DFT results

crystal & space group & method & mean atomic volume [Å³/atom] \\
\hline
ordered Sn$_{0.0625}$Ge$_{0.0625}$Si$_{0.875}$ & P-42m & PBEsol & 21.0 \\